Calculated properties

surface decomposition of CH4* to CH3* + H* on the Si termination of tetragonal-phase WSi2(112) by rev-vdW-DF2 => r(C···H) of the scissile bond in the transition structure 1.41 Å, imaginary frequency of the transition state (magnitude, rigid slab) 1261 cm^-1, net adsorbate charge at the transition state from Bader analysis -0.34 e, ZPE correction to the forward barrier -0.13 eV
CoOBr + Br channel of gas-phase CoOBr2 dissociation by ωB97M-V//ωB97X-D3(BJ) (remark: not checked against measurements; unsure, as CCSD(T) disagrees; the double hybrid and the other functionals disagree) => BDE(0 K) 1.02 eV
gaseous Sn(CH2Ph)Cl3, name: (benzyl)trichlorotin by ωB97M-V//ωB97X-D3(BJ) => Cl-centred 3p character of the orbital holding the additional electron in the structurally relaxed anion 36 %, Sn-centred 5s character of the orbital holding the additional electron in the structurally relaxed anion 27 %, Sn-centred 5p character of the orbital holding the additional electron in the structurally relaxed anion 23 %, C-centred 2p character of the orbital holding the additional electron in the structurally relaxed anion 8 %, √⟨r²⟩ of the excess-electron orbital at the anion's equilibrium structure 2.3 Å
tetragonal (P42/nmc) ZrO2 with Ga on 3.12% of the cation sites and F on 1.56% of the anion sites, stress-free, one quasi-random Zr31GaO63F cell by r2SCAN+rVV10 => ECN of Ga 4.0, mean Ga bond length 1.889 Å, ECN of Zr 6.5, mean Zr bond length 2.149 Å, ECN of O 3.2, mean O bond length 2.138 Å
C impurity at the (10-13) symmetric tilt boundary with [1-210] tilt axis in hexagonal close-packed Ru, 0.67 nm² per solute atom by DFT (r2SCAN) (remark: only its sign was checked against measurements; the host has moments that may be an artifact) => Rice-Wang change in work of separation per solute atom, solute at its most stable site on either fracture surface (negative if embrittling) -0.37 eV, segregation-induced change in ideal work of fracture per unit area, solute at its most stable site on either fracture surface -0.09 J m⁻²
isolated neutral Na–Sc atom pair, b = 0 trajectory on the lowest electronic state found, as a function of relative translational energy by scalar-relativistic Hartree-Fock (remark: not checked against measurements) => apsis of the collision at 1000 eV 0.4098 Å, apsis of the collision at 3000 eV 0.2506 Å
gaseous ZnCl2(py), name: dichloro(pyridine)zinc by binary-encounter-Bethe (BEB) theory on Hartree-Fock orbitals with an ωB97M-V threshold (remark: not checked against measurements) => total electron impact ionisation cross-section at 12 eV 0.456 Å², total electron impact ionisation cross-section at 15 eV 2.81 Å², total electron impact ionisation cross-section at 20 eV 6.86 Å², total electron impact ionisation cross-section at 30 eV 13.0 Å², total electron impact ionisation cross-section at 50 eV 18.4 Å², total electron impact ionisation cross-section at 70 eV 19.8 Å²
Cu(100) (clean surface), ordered monolayer of the phosphonic acid C12H27O3P (R-PO(OH)2 → RPO3* + H2, R = dodecyl), grafting density 3.94 molecules/nm², 1 per simulation cell by rev-vdW-DF2 (remark: this kind of calculation missed its lab check; such changes were mostly too negative) => work function shift ΔΦ on coating -0.08 eV